PBEsol run on Ca6 Cu1 Ga6 Pd1 Sn4 [P6̄2m] (remark: doubtful) finished: energy of mixing from Ca3PdGa3Sn2 and Ca3CuGa3Sn2 in the P-62m structure = -2.911 meV/atom